First-principles data

formula; symmetry; case; method; remark; result
pristine m-HfO2(001); -; ordered monolayer of the amine C10H6F17N (R-NH2 → RNH2*, R = 1H,1H,2H,2H-perfluorodecyl), 2.53 molecules/nm², 2 per cell; rev-vdW-DF2; includes a rearrangement of the surface; "number of gauche bonds in the tails 0 per cell; mean number of bonds to the surface 1 per molecule; mean bond length from the molecule's N to the surface's Hf 2.33 Å"
Ti; P63/mmc; close-packed steps (A and B in turn) on the (0001) surface, unreconstructed, one layer high, from the vicinal (01-16) surface with terraces 7.5 Å wide, mean of two alternating steps; r²SCAN+rVV10 on rescaled PBEsol geometries; "run without spin, though a magnetic state lies lower; such dipoles came out smaller than the few measured ones"; step dipole moment per period (positive if it lowers the work function) 0.390 D
bilayer of WSSe (S-W-Se from the bottom) on MoSSe (Se-Mo-S from the bottom) in AbA CbC stacking; -; stacking listed bottom to top, anions in uppercase, layers strained to a common in-plane lattice constant; DFT-LDA; not checked against measurements; "energy relative to AbA BaB stacking 17.78 meV per unit cell; interlayer spacing between the facing atomic planes 2.923 Å; electrostatic potential step (vacuum above minus below) 27.7 mV; interlayer shear mode of rigid layers 16.6 cm-1; interlayer breathing mode of rigid layers 26.8 cm-1"
gas-phase reaction AlFI2 → AlI2 + F; -; -; a collision-limit estimate on PBE0-D3(BJ) with Lindemann falloff; not checked against measurements; log10 of an upper bound on the rate constant in s⁻¹ (300 °C, in 100 Pa of N2) -39.8
tungstenite (tungsten(IV) sulfide); P6_3/mmc, #194; defect pair of a N-on-S substitution and a C-on-S substitution, 2H polytype, at the measured lattice, charge -1, atom: W with 1 C at 2.03 Å, 1 N at 2.04 Å and 4 S at 2.38 to 2.39 Å, 2.0 Å from the defect; PBEsol ΔSCF on r²SCAN geometries; such values missed their lab check, which had only other elements; core-level W 4f binding-energy shift (relative to the perfect crystal) -0.60 eV
decomposition of surface-bound CH3C(O)CCCH2 to CH3CCCCH2* and O* on Ru/Si-terminated CsCl-type RuSi (110); -; -; optB88-vdW//rev-vdW-DF2; the same calculation in rev-vdW-DF2 missed its lab check; activation barrier from the adsorbed reactant 1.10 eV
hydroxylated α-cristobalite SiO2(101) (single silanols, 4.9 OH/nm²); -; "N atom (in C4H13MoN2; bonded to 2 C and Mo; N-C 1.46 Å, N-Mo 1.90 Å) of the adsorbed product of the step O-Mo(NMe2)3* → O-MoH(NMe2)2* + MeN=CH2 (earlier: Mo(NMe2)4 binds at O-H and loses NMe2 as HNMe2), surface coverage 0.61 nm⁻²"; HSE06 ΔSCF on r²SCAN+rVV10 geometries; "its lab check passed, but had no case like this; not fully relaxed in its magnetic state; the product may have lower forms"; core-level N 1s binding energy (from the vacuum level of the adsorbate-free surface, calibrated to one measured line) 404.11 eV
beta-ZrF4 (100); -; reaction Zr(NH2)3* + F* + NH3(g) → Zr(NH2)4* + HF(g) at a top Zr atom (originally bonded to 6 F), in-plane supercell area: 1.54 nm2; r²SCAN+rVV10; "not checked against measurements; a state may be metastable"; reaction energy of the ligand's uptake 1.27 eV
pristine Ru(0001); -; "C atom (in C5H4; bonded to H and 2 C, and to Ru of the surface; C-C 1.47 to 1.48 Å, C-surface Ru 2.10 Å; one of 2 alike) of the adsorbed product of the step C5H5* → C5H4* + H* (earlier: Cp is adsorbed alone), surface coverage 0.99 nm⁻²"; PBEsol ΔSCF on r²SCAN+rVV10 geometries; "its lab check passed, but had no case like this; the product may have lower forms"; core-level C 1s binding energy (from the Fermi level, calibrated to one measured line) 283.78 eV
gaseous TiH4; -; name: titanium tetrahydride; r²SCAN-D4//ωB97X-D3(BJ); not checked against measurements; "vertical ionization energy 11.02 eV; adiabatic ionization energy (the cation is rearranged) 7.54 eV; vertical electron affinity 1.17 eV; adiabatic electron affinity 1.55 eV; anion vertical detachment energy 1.69 eV"
NiSi(010) (clean surface, Pnma indexing, b = shortest axis); -; "surface Ni atom (bonded to 4 Si, and to C of the adsorbate; 0.1 Å above the adsorbate-free surface's top heavy atom) beside reacted hexafluorobutadiene (split into C4F5 (on Ni and Si) and F (on Si)), surface coverage 0.89 nm⁻²"; r²SCAN+rVV10; "the thin slab distorts; the surface is metastable, as it has a lower form; other products may be lower"; "shortest bond length Ni-Si 2.22 Å; longest bond length Ni-Si 2.30 Å; bond length Ni-C (to the adsorbate) 1.97 Å"
gas-phase reaction Al(CH3)2Cl → Al(CH3) + CH3Cl; -; -; ωB97M(2)//PBE0-D3(BJ); not checked against measurements; reaction enthalpy at 298 K 344.7 kJ/mol
clean Si(100)-p(2×2) buckled-dimer surface after addition of 5.1 HCl per nm²; -; recoil ejection of SiHCl from the surface, 1.18 nm² cell, 0 K, one simulation of a 6.046 eV kick along the outward normal to the whole SiHCl unit, which is anchored by 2 Si-Si bonds and whose Si sits 1.93 Å below the top atom; r²SCAN molecular dynamics; -; "greatest force pulling the SiHCl back 3.58 eV/Å; rise of the SiHCl at the greatest force 1.1 Å; angle of its flight from the normal (as the SiHCl comes clear) 9 degrees; kinetic energy of its lateral motion (as the SiHCl comes clear) 0.00 eV; kinetic energy of its rotation and vibration (as the SiHCl comes clear) 0.06 eV; kinetic energy of the slab (as the SiHCl comes clear) 0.99 eV"
nitrogen substituting for oxygen in amorphous InGaZnO4 with a low density of 5.53 g/cm³; -; O site, original bond lengths Zn–O 1.82 Å, Ga–O 1.90 Å, In–O 2.21 and 2.49 Å, EF at the CBM, referenced to ½N2 and ½O2; DD-PBE0; "a learned potential made the glass; not checked against measurements, and a related check on crystals missed; a single hole may be bound too weakly; one site in one model"; formation energy (charge 0) 4.71 eV
isolated neutral Si–Ge diatomic system; -; lowest state found, classical two-body scattering using the repulsive portion of V(R), COM collision energy; scalar-relativistic r²SCAN; not checked against measurements; "momentum-transfer cross section (at 100 eV) 3.12 Å²; momentum-transfer cross section (at 300 eV) 1.83 Å²; momentum-transfer cross section (at 1000 eV) 0.940 Å²; momentum-transfer cross section (at 3000 eV) 0.436 Å²"
substitutional Mn–Se vacancy complex, with Mn at the Mo site, in freestanding monolayer 2H-MoSe2; -; -; dielectric-dependent range-separated hybrid r²SCAN; such values missed their lab check; "transition level above valence band (+1/0) 0.51 eV; transition level below conduction band (+1/0) 1.93 eV; transition level relative to the vacuum level (+1/0) -5.48 eV; transition level above valence band (0/-1) 1.53 eV; transition level below conduction band (0/-1) 0.90 eV; transition level relative to the vacuum level (0/-1) -4.45 eV"
one V atom on free-standing graphene with a four-atom hole (one C and its three neighbours) whose 6 rim atoms each carry one H; -; -; r²SCAN+rVV10; "this method missed its lab check; may not be converged"; "energy relative to the free atom (at the transition state for passing through) -1.91 eV; energy relative to bulk V (at the transition state for passing through) 3.00 eV; energy relative to an adatom on the pristine sheet (at the transition state for passing through) -0.83 eV"
Cl-precovered (10.3 atoms/nm²), Si-terminated C54-TiSi2(111) with adsorbed HCl; -; periodic surface cell of 1.36 square nanometres; r²SCAN+rVV10//rev-vdW-DF2; "the same calculation in rev-vdW-DF2 missed its lab check on clean surfaces; the surface itself rearranges; the layer rearranges into a lower form than its reference; an adsorbed state may be short-lived; the layer has a lower arrangement that the search missed; may include a further rebuilding of the surface"; "adsorption energy (negative if bound) -0.22 eV; change in adsorption energy from the clean surface (positive if weaker) 0.01 eV"
an isolated pair of neutral Mo and Rh atoms; -; lowest electronic state found, spin-unrestricted; scalar-relativistic MP2; unlike r2SCAN's; net number of unpaired spins (0.45 Å apart) 3
amorphous In-Ga-Zn oxide (In:Ga:Zn = 4:2:3); -; "O atom (bonded to 1 Ga and 2 Zn; 3.78 Å from the defect) at interstitial H (charge -1; as H on metal; nearest metals Ga at 1.6 Å, Zn at 2.0 Å, In at 2.7 Å, Zn at 3.0 Å and Zn at 3.3 Å)"; r2SCAN meta-GGA; "not checked against measurements; a learned potential made the glass; usually not the lowest form at this charge; without the cell's charged background, about 0.2 eV higher per unit of positive charge; with the core hole its sign may differ"; "initial-state O 1s binding-energy shift (relative to its element's mean in the defect-free film) -0.43 eV; initial-state O 1s binding-energy shift (relative to the same atom without the defect) -0.02 eV"
the gas-phase dissociation InMe(OiPr) → In(OiPr) + CH3; -; -; CCSD(T)//ωB97X-D3(BJ); not checked against measurements; bond dissociation energy at 0 K 0.59 eV
the reaction Ni(tmeda)Cl2* + AlI3* → Ni(tmeda)Cl* + AlClI3* on Al/Ni-terminated NiAl(110); -; tmeda: tetramethylethylenediamine; r²SCAN+rVV10//rev-vdW-DF2; "this method puts whole depositions too far uphill; an adsorbate has partly split"; reaction energy (each species adsorbed separately) -1.30 eV
gas-phase electron-impact dissociative ionization Ni(CO)(PF3) + e⁻ → CO⁺ + Ni(PF3) + 2e⁻; -; -; r²SCAN-D4//ωB97X-D3(BJ); not checked against measurements; thermochemical threshold energy at 0 K 16.13 eV
dissociative electron attachment to gas-phase GeBrI3 yielding Br⁻ and GeI3; -; -; CCSD(T)//ωB97X-D3(BJ); not checked against measurements; thermochemical threshold energy at 0 K -0.34 eV
InCl3 on bare C-type (bixbyite) In2O3(111); -; molecular adsorption, coverage 0.56 nm⁻²; ωB97M-V//r²SCAN+rVV10; "not checked against measurements; counts from the monomer, though the vapour can be largely dimers"; adsorption energy (negative if bound) -2.84 eV
clean GaAs(110) with adsorbed H2O; -; molecular adsorption, coverage 0.74 nm⁻²; rev-vdW-DF2//r²SCAN+rVV10; the same calculation in r2SCAN+rVV10 missed its lab check; adsorption energy (negative if bound) -0.80 eV
monoclinic (P21/c) ZrO2 with La on 6.25% of the cation sites, Al on 6.25% of the cation sites and compensating vacancies on 3.12% of the O sites; -; stress-free, one quasi-random Zr28La2Al2O62 cell; r2SCAN meta-GGA; "not checked against measurements; the polar phase is strongly distorted"; energy relative to the polar Pca21 phase -25.1 meV per formula unit
Mo2N (dimolybdenum nitride); I4_1/amd, #141; migration of the Ta interstitial; RPBE on r²SCAN geometries; "not checked against measurements; the host's order may not be its lowest; the perfect host can distort, which makes this less sure; the ideal crystal is unstable in this method; the whole cell distorts, so it may depend on the cell's size; a lower, rearranged form of the interstitial may be missing; a lower path may be missing"; "migration barrier (along [100]) 1.33 eV; upper bound on the migration barrier (in all three dimensions) 1.79 eV; solution energy at the highest saddle (against bulk Ta) 6.73 eV; migration barrier as a true interstitial, never resting on a host atom's site 1.30 eV"
elementary step Ir(cyclo[CCHCHCHCH])(C2H4)2(ads) → Ir(C2H4)2(ads) + cyclo[CCHCHCHCH](ads) on the Ir(211) surface; -; -; optB88-vdW//rev-vdW-DF2; "the same calculation in rev-vdW-DF2 missed its lab check; the barrier may be too low, as DFT didn't follow the whole path"; activation barrier from the adsorbed reactant 0.66 eV
wurtzite aluminium nitride; P6_3mc, #186; defect pair of a H interstitial and a vacancy on the Al sublattice, defect charge of -2; r2SCAN meta-GGA; such values missed their lab check; "initial-state N 1s binding-energy shift from the perfect crystal (one atom 1.5 Å from the defect's centre) -0.48 eV; initial-state N 1s binding-energy shift from the perfect crystal (mean over 2 atoms 2.3 Å from the defect's centre) -2.45 eV; initial-state N 1s binding-energy shift from the perfect crystal (one atom 2.4 Å from the defect's centre) -2.24 eV; initial-state N 1s binding-energy shift from the perfect crystal (one atom 3.0 Å from the defect's centre) -0.94 eV"
Ni substituting for Si at the coincidence interface of Si-terminated NiSi2(111) with Ta-terminated WC-type TaN(0001); -; one antisite atom per 0.88 nm², matched at 7:12 surface cells, rotated by 10.9°, TaN strained by -1% and -1%; DFT (PBEsol); "the same calculation in r2SCAN missed its lab check; an idealized interface, with no sites tried inside the TaN; the conductor would break within itself first"; Rice-Wang change in the work of separation per antisite atom (negative if embrittling) (antisite atom on the NiSi2 fracture surface) 0.11 eV
4H-carborundum; -; defect pair of a P-on-C substitution and a F-on-C substitution, 4H phase, q = 0, C lattice site with 4 C–Si distances of 1.89 Å; r2SCAN meta-GGA; such values missed their lab check; "initial-state C 1s binding-energy shift from the perfect crystal (one atom 2.5 Å from the defect's centre) 0.04 eV; initial-state C 1s binding-energy shift from the perfect crystal (one atom 2.7 Å from the defect's centre) -0.16 eV; initial-state C 1s binding-energy shift from the perfect crystal (one atom 2.8 Å from the defect's centre) 0.03 eV; initial-state C 1s binding-energy shift from the perfect crystal (one atom 3.2 Å from the defect's centre) 0.00 eV; initial-state C 1s binding-energy shift from the perfect crystal (one atom 3.8 Å from the defect's centre) -0.12 eV; initial-state C 1s binding-energy shift from the perfect crystal (one atom 3.9 Å from the defect's centre, the lower in value of 2 sorts there) -0.33 eV"